Calculated properties

non-crystalline HfO2 with 6.7 surface OH groups per square nanometer, reaction O-[C6H11]* + MoCl5 → O-MoCl4* + [C6H11]Cl at a full inhibitor layer of 3-hexyne (bound by hexyne + H* → C6H11*; 2.5 per nm²), less one molecule per cell,, 1.19 nm² surface unit cell by r²SCAN+rVV10 (remark: not checked against measurements; one patch of a glass that a learned potential made) => apparent activation energy relative to the separated reactants 0.26 eV, activation energy from the adsorbed state 2.03 eV, reaction energy with the products still adsorbed, referenced to the separated reactants -1.36 eV, reaction energy from the separated reactants to the separated products -0.97 eV
Si44N62H26 model of a-SiN:H with 20% hydrogen content, reaction Si-N + H2 → Si-H + H-N of one molecule with one Si-N bond, attack at the Si of one SiN4 unit, 1.71 Å bond taken as typical, leaving N shared by 3 Si at 111° and 131° to this bond by r²SCAN on r²SCAN+rVV10 geometries (remark: barely checked against measurements; the glass is a bond-switching model; other bonds change too; probably about 0.2 eV too low, to judge by coupled cluster on molecules; the highest of 2 saddles; the attacked bond doesn't fully break) => transition state energy ETS (referenced to the free gas and pristine glass) 2.55 eV, activation energy relative to the molecule's lowest-energy state next to the bond 2.04 eV
non-crystalline SiO2 with 4.1 surface OH groups per square nanometer, reaction [CH3O3S]* + Ru(tmm)(CO)3 → [CH3O3S]Ru(tmm)(CO)2* + CO (Ru(tmm)(CO)3 = tricarbonyl(trimethylenemethane)ruthenium) at a full inhibitor layer of methanesulfonic acid (bound by MeSO3H + OH* → CH3SO3* + H2O; 3.4 per nm²), 1.45 nm² surface unit cell by ωB97M-V//r²SCAN+rVV10 (remark: not checked against measurements; from a constrained structure, not a true saddle; one patch of a glass that a learned potential made; the slab has a lower form) => apparent activation energy relative to the separated reactants 1.60 eV, activation energy from the adsorbed state 2.32 eV
native oxide of molybdenum, modeled as amorphous MoO3 with 4.1 OH per nm², reaction [C2H5O]* + MoCl5 → Cl* + [C2H5O]MoCl4 at a full inhibitor layer of ethanol (bound by EtOH + OH* → C2H5O* + H2O; 3.4 per nm²), less one molecule per cell,, 1.46 nm² surface unit cell by r²SCAN+rVV10 (remark: not checked against measurements; one patch of a glass that a learned potential made) => apparent activation energy relative to the separated reactants -0.73 eV, activation energy from the adsorbed state 0.89 eV, reaction energy from the separated reactants to the separated products -0.27 eV
bare W(110) surface, reaction Mo(NMe2)4 → C8H23MoN4* + H* (by C-H scission; Mo(NMe2)4 = tetrakis(dimethylamido)molybdenum) at a full inhibitor layer of bis(dimethylamino)dimethylsilane (bound by SiMe2(NMe2)2 → SiC4H12N* + C2H6N*; 1.3 per nm²), 1.48 nm² surface unit cell by optB88-vdW//r²SCAN+rVV10 (remark: not checked against measurements) => apparent activation energy relative to the separated reactants 0.96 eV, activation energy from the adsorbed state 1.80 eV, shift of the transition-state energy by the inhibitor, inhibited less uninhibited surface, each at its best site 4.60 eV, reaction energy with the products still adsorbed, referenced to the separated reactants 0.22 eV
bare Cu(111) surface, reaction HfCp(NMe2)3 → C11H22HfN3* + H* (by C-H scission; HfCp(NMe2)3 = (cyclopentadienyl)tris(dimethylamido)hafnium) at a full inhibitor layer of butyl(dimethylamino)dimethylsilane (bound by SiMe2(nBu)(NMe2) → SiC8H20N* + ½ H2; 1.3 per nm²), 1.48 nm² surface unit cell by r²SCAN+rVV10 (remark: not checked against measurements) => apparent activation energy relative to the separated reactants 0.32 eV, activation energy from the adsorbed state 1.26 eV, shift of the transition-state energy by the inhibitor, inhibited less uninhibited surface, each at its best site 0.97 eV
SiOₓ (amorphous, x = 1.5, cell formula Si44O66), reaction Si-Si + HF → Si-F + H-Si of one molecule with one Si-Si bond, for cleavage of one 2.33 Å bond chosen for its low TS energy, with attack on Si bound to 2 O and 2 Si, the leaving-group Si joined to 2 O and 2 Si at 101°, 111° and 122° to the cleaved bond by rev-vdW-DF2 on r²SCAN+rVV10 geometries (remark: barely checked against measurements; the glass is a bond-switching model; probably about 0.2 eV too low, to judge by coupled cluster on molecules; the highest of 2 saddles) => transition state energy ETS (referenced to the free gas and pristine glass) 0.55 eV, activation energy relative to the molecule's lowest-energy state next to the bond 0.92 eV
OH-terminated disordered RuO2 layer on Ru(0001) at 3.8 OH/nm², modelling native ruthenium oxide, reaction O-H* + Hf(NMe2)4 → O-Hf(NMe2)3* + HNMe2 (Hf(NMe2)4 = tetrakis(dimethylamido)hafnium) at a full inhibitor layer of (dimethylamino)trimethylsilane (bound by SiMe3(NMe2) + H* → SiC3H9* + C2H7N; 2.5 per nm²), less one molecule per cell,, 1.57 nm² surface unit cell by optB88-vdW//r²SCAN+rVV10 (remark: not checked against measurements; its electronic state is in doubt; one patch of a glass that a learned potential made; the top may be a constrained point on the way into the layer) => apparent activation energy relative to the separated reactants -0.43 eV, shift of the transition-state energy by the inhibitor, inhibited less uninhibited surface, each at its best site 2.79 eV
bare TiN(100), reaction MoCl5 → MoCl4* + Cl* at a full inhibitor layer of butylamine (bound by BuNH2 → C4H10N* + ½ H2; 5.6 per nm²), 1.78 nm² cell by optB88-vdW//r²SCAN+rVV10 (remark: not checked against measurements; from a constrained structure, not a true saddle) => apparent activation energy relative to the separated reactants -0.87 eV, shift of the transition-state energy by the inhibitor, inhibited less uninhibited surface, each at its best site 4.19 eV
amorphous Si3N4 with surface densities of 4.3 NH2 and 4.3 NH per nm², reaction [C3H4F3S]* + MoO2Cl2 → Cl* + [C3H4F3S]MoO2Cl at a full inhibitor layer of CF3C2H4SH (bound by CF3C2H4SH + NH2* → C3H4SF3* + NH3; 3.4 per nm²), less one molecule per cell,, 1.16 nm² surface unit cell by r²SCAN+rVV10 (remark: not checked against measurements; a higher saddle may lie on the way; a lower path may exist; an unconfirmed saddle; its edge-sharing tetrahedra may be unusually reactive; one patch of a glass that a learned potential made; the reference layer relaxed to a lower form; the slab has a lower form) => apparent activation energy relative to the separated reactants 0.75 eV, activation energy from the adsorbed state 1.59 eV
non-crystalline Al2O3 with 7.2 surface OH groups per square nanometer, reaction [CHO2]* + Mo(CO)6 → [CHO2]Mo(CO)5* + CO at a full inhibitor layer of HCOOH (bound by HCOOH + OH* → CHO2* + H2O; 4.5 per nm²), 1.11 nm² surface unit cell by rev-vdW-DF2//r²SCAN+rVV10 (remark: not checked against measurements; one patch of a glass that a learned potential made; the slab has a lower form) => apparent activation energy relative to the separated reactants 0.85 eV, activation energy from the adsorbed state 1.28 eV, reaction energy with the products still adsorbed, referenced to the separated reactants 0.32 eV, reaction energy from the separated reactants to the separated products 0.41 eV
bare Mo(110), reaction Ru(EtCp)2 → Ru(EtCp)* + EtCp* (Ru(EtCp)2 = bis(ethylcyclopentadienyl)ruthenium) at a full inhibitor layer of bis(dimethylamino)dimethylsilane (bound by SiMe2(NMe2)2 → SiC6H17N2* + ½ H2; 2.0 per nm²), 1.54 nm² cell by rev-vdW-DF2//r²SCAN+rVV10 (remark: not checked against measurements; from a constrained structure, not a true saddle; the inhibitors move aside, over an unknown barrier) => apparent activation energy relative to the separated reactants 0.81 eV, activation energy from the adsorbed state 1.49 eV, shift of the transition-state energy by the inhibitor, inhibited less uninhibited surface, each at its best site 2.97 eV
bare Ru(0001) surface, reaction Ru(EtCp)(NC4H4) → Ru(EtCp)* + NC4H4* (Ru(EtCp)(NC4H4) = (ethylcyclopentadienyl)(pyrrolyl)ruthenium), 1.01 nm² surface unit cell by rev-vdW-DF2//r²SCAN+rVV10 (remark: r2SCAN+rVV10 missed its lab check on barriers; a higher saddle may lie on the way; crowded by its periodic images) => apparent activation energy relative to the separated reactants -3.17 eV
hydrogenated amorphous silicon carbonitride (a-SiCN:H, 39 at.% H, Si36N22C28H54 cell), reaction Si-C + HF → Si-F + H-C of one molecule with one Si-C bond, minimum over the sampled bonds of this type by PBE0-D3(BJ) on r²SCAN+rVV10 geometries (remark: barely checked against measurements; the glass is a bond-switching model; probably about 0.2 eV too low, to judge by coupled cluster on molecules) => transition state energy ETS (referenced to the free gas and pristine glass) 0.33 eV
a-SiBCN (8 at.% H, Si28B24N54C8H10 supercell), reaction B-C + H2O → B-OH + H-C of one molecule with one B-C bond, minimum over the sampled bonds of this type by PBE0-D3(BJ) on r²SCAN+rVV10 geometries (remark: barely checked against measurements; the glass is a bond-switching model; this glass's gap and easiest reactions may be those of defects; probably about 0.2 eV too low, to judge by coupled cluster on molecules; the molecule may have easier ways to react) => transition state energy ETS (referenced to the free gas and pristine glass) -0.09 eV
hydroxylated m-ZrO2(-111) slab carrying 4.5 bridging OH per nm², reaction O-[C4H12NSi]* + HfCl4 → O-HfCl3* + [C4H12NSi]Cl* at a full inhibitor layer of bis(dimethylamino)dimethylsilane (bound by SiMe2(NMe2)2 + H* → SiC4H12N* + C2H7N; 2.3 per nm²), less one molecule per cell,, 1.33 nm² surface unit cell by rev-vdW-DF2//r²SCAN+rVV10 (remark: not checked against measurements) => apparent activation energy relative to the separated reactants -0.38 eV, activation energy from the adsorbed state 2.37 eV, reaction energy with the products still adsorbed, referenced to the separated reactants -1.45 eV